DFT results

monoclinic HfO2, Si-for-Hf substitution next to a W-for-Hf substitution, M_tot = 1 μ_B at q = +1, M_tot = 2 μ_B at q = 0, metastable state at q = 0 by hybrid DFT (HSE06) (remark: such values missed their lab check) => full width at half maximum of the emission band at 0 K for electron capture at charge +1 0.54 eV
alpha-Al2O3, Ga-for-Al substitution next to an interstitial H atom, M_tot = 1 μ_B at q = -2, M_tot = 0 μ_B at q = -3, metastable state at q = -3 by hybrid DFT (HSE06) (remark: the pair isn't bound at some charges; such values missed their lab check) => free-to-bound emission linewidth at 0 K (hole capture in charge state -3) 0.76 eV